Task: estimate the ωB97X-D3(BJ) result for gaseous Cu(acac)(NCMe)⁺ (doublet, cation of: (acetonitrile)(acetylacetonato)copper).
Answer: shortest center-to-ligand Cu-O distance 1.805 Å, longest center-to-ligand Cu–O distance 1.861 Å, Cu–N distance 1.929 Å, θ_min(N–Cu–O) 105 °, max. bond angle N-Cu-O 156 ° and oxygen–copper–oxygen angle 99 °